Calculated properties

| crystal | space group | functional | volume [Å³/atom] |
|---|---|---|---|
| Pb2SSe | R-3m | PBEsol | 26.9 |